ScHfGa4 (space group F-43m) was studied in PET-OMAD-S (machine-learned potential), where its formation energy equals -0.47 eV/atom.